Calculated properties

Formula & System & Functional & Remark & Quadrupole coupling C_Q of ¹¹⁵In [MHz] & Field-gradient asymmetry η \\
\hline
low-density non-crystalline InGaZnO4 (mass density 4.75 g/cm³) & In atom (bonded to 5 O at 2.08 to 2.27 Å), quenched, defect-free, sample ID 8 & DFT-r2SCAN & such values missed their lab check, which had only other elements; a learned potential made the glass & -157 & 0.59 \\